DFT results

1. HgGaSe₂ in I4/mcm: SCAN calculated band-gap energy 0.00 eV
2. C₁₀H₈N₂O₂ in P2₁/c: HSE06+D3(BJ) calculated band-gap energy 3.95 eV
3. Pd₃Al in Fm3̄m: optB86b-vdW calculated band-gap energy 0.00 eV
4. Rb₃RhO₄ in I4/mmm: HSE06 calculated band-gap energy 1.05 eV
5. stannite-type Cu₂HgSnSe₄, +2% biaxial strain parallel to (001): HSE06 calculated band-gap energy 0.21 eV [expt.: unstrained Cu2HgSnSe4 (tetragonal, I-42m): band gap 0.17 eV]
6. Ca₂Ga₂O₅ in Ima2, under uniaxial strain of +2.4% in the [010] direction: HSEsol calculated band-gap energy 3.68 eV
7. LiAgCu₄Ga₂S₈ in Amm2, +2% equibiaxial strain in (010), other strain components zero: r2SCAN calculated band-gap energy 0.00 eV
8. LuAgO2 in P63/mmc, +1.12% shear strain between [0001] and [1-100]: r2SCAN calculated band-gap energy 2.54 eV
9. Cs₂NiTeO₆ in P3̄m1, P = 8 GPa: GW (G₀W₀@r2SCAN) calculated band-gap energy 3.89 eV
10. Li₂AuSb in F4̄3m, under uniaxial strain of +0.75% in the [110] direction: PBEsol calculated band-gap energy 0.00 eV
11. C₁₀H₁₆N₂O₂ in P1̄, P = 1 GPa: GW (G₀W₀@PBEsol) calculated band-gap energy 5.13 eV
12. ZrMo₂Mn in F4̄3m: r2SCAN calculated band-gap energy 0.00 eV
13. ordered Cs₀.₂₅K₀.₂₅Na₀.₅MgP in I4mm: LAK calculated band-gap energy 1.87 eV
14. Cu2HgSiS4 in I-42m, at 2 GPa: HSE06 calculated band-gap energy 1.75 eV
15. ordered HfCoSi₀.₅Ge₁.₅ in Amm2: PBEsol calculated band-gap energy 0.00 eV
16. NbZr2SiC4 in P3m1, on the lattice of NbTi2SiC4: PBEsol calculated band-gap energy 0.00 eV